1. Zn$_{3}$Be$_{2}$S$_{2}$Te$_{3}$ (R3m): r2SCAN lowest zone-centre optic mode frequency (negative when imaginary) 36.27 cm-1
2. ZnHg$_{2}$Cd$_{2}$S$_{5}$ (I$\bar{4}$m2): PET-OMat-S (machine-learned potential) lowest zone-centre optic mode frequency (negative when imaginary) 27.07 cm-1
3. Ga$_{2}$Al$_{3}$PAs$_{4}$ (Imm2): N12 lowest zone-centre optic mode frequency (negative when imaginary) 59.05 cm-1
4. Ti$_{4}$WC$_{5}$ (P$\bar{6}$m2): PBEsol lowest zone-centre optic mode frequency (negative when imaginary) -28.95 cm-1
5. In$_{2}$Cu$_{3}$PdZr$_{2}$ (P$\bar{4}$m2): PBEsol lowest zone-centre optic mode frequency (negative when imaginary) 53.42 cm-1, phonon-limited in-plane resistivity ρ$_{ab}$ at room temperature 19.90 μΩ-cm, phonon-limited electrical resistivity ρ$_{c}$ at room temperature 19.50 μΩ-cm, electron-phonon coupling constant λ 0.227, electron mean free path λ (300 K) 10.73 nm
6. Fe$_{2}$BaC$_{2}$ (I4/mmm), biaxial ε$_{∥}$ = +3%, (001) plane: r2SCAN lowest zone-centre optic mode frequency (negative when imaginary) 85.36 cm-1
7. Pb2Sn2Se2TeS (Cm), -1.6% uniaxial strain along [010]: PET-OMAD-S (machine-learned potential) lowest zone-centre optic mode frequency (negative when imaginary) 33.92 cm-1
8. zircon-type VBiO$_{4}$, uniaxial strain ε = +0.8% along [100]: MACE-MPA-0 (machine-learned potential) lowest zone-centre optic mode frequency (negative when imaginary) 66.89 cm-1
9. Zn$_{3}$Cd$_{4}$S$_{5}$Te$_{2}$ (R3m), biaxial ε$_{∥}$ = -0.5%, (0001) plane: r2SCAN lowest zone-centre optic mode frequency (negative when imaginary) 17.32 cm-1
10. LaGaSi (I41md): PBEsol lowest zone-centre optic mode frequency (negative when imaginary) 63.64 cm-1
11. RuTaGe (P$\bar{6}$m2): HSE06 lowest zone-centre optic mode frequency (negative when imaginary) 120.0 cm-1
12. Co$_{3}$TaTi$_{4}$ (P4/mmm), uniaxial strain ε = -0.8% along [110]: PET-OMat-S (machine-learned potential) lowest zone-centre optic mode frequency (negative when imaginary) 64.78 cm-1
13. Cu$_{3}$SrBa$_{2}$O$_{6}$ (C2/m), +2.4% (100) biaxial strain, out-of-plane dimension fixed: PBEsol lowest zone-centre optic mode frequency (negative when imaginary) 99.84 cm-1
14. ordered Ba$_{0.5}$Sr$_{0.5}$O$_{2}$ (Cmmm), biaxial ε$_{∥}$ = -0.5%, (100) plane: LDA lowest zone-centre optic mode frequency (negative when imaginary) -128.6 cm-1, mean clamped-ion dielectric constant 3.588, mean long-wavelength refractive index 1.894
15. TiNi2Al (P63/mmc): SevenNet-0 (machine-learned potential) lowest zone-centre optic mode frequency (negative when imaginary) 60.48 cm-1
16. Zn$_{2}$Ca$_{3}$P$_{4}$ (C2/m): PET-MAD-S 1.6 (machine-learned potential) lowest zone-centre optic mode frequency (negative when imaginary) 104.6 cm-1
17. CdSr$_{2}$O$_{3}$ (Immm): PBEsol lowest zone-centre optic mode frequency (negative when imaginary) -143.8 cm-1
18. K2PtTe2 (Cmc21): r2SCAN lowest zone-centre optic mode frequency (negative when imaginary) 12.54 cm-1, mean clamped-ion dielectric constant 6.192, mean long-wavelength refractive index 2.488
19. Ru3Al5 (Pmm2): PBEsol lowest zone-centre optic mode frequency (negative when imaginary) 75.65 cm-1
20. CO$_{2}$ (C222$_{1}$): PBEsol lowest zone-centre optic mode frequency (negative when imaginary) -114.8 cm-1, mean clamped-ion dielectric constant 3.232, mean long-wavelength refractive index 1.798; vs lab value: CO2 (solid, Pa-3): refractive index 1.41 (at 589 nm)
21. RhMo$_{2}$Nb$_{2}$Ta (I4mm), pressure: 4 GPa: PET-OMAD-S (machine-learned potential) lowest zone-centre optic mode frequency (negative when imaginary) 74.95 cm-1
22. ordered Mg$_{0.5}$Zn$_{0.5}$S (I$\bar{4}$2d), uniaxial [110] strain of +3%, laterally clamped: HISS lowest zone-centre optic mode frequency (negative when imaginary) 109.8 cm-1
23. ZnGaAlS2O2 (C2), -2% biaxial strain in the (001) plane: HSE06 lowest zone-centre optic mode frequency (negative when imaginary) 107.1 cm-1
24. ZnPdLa$_{2}$As$_{2}$O$_{2}$ (P$\bar{4}$m2): r2SCAN lowest zone-centre optic mode frequency (negative when imaginary) 55.45 cm-1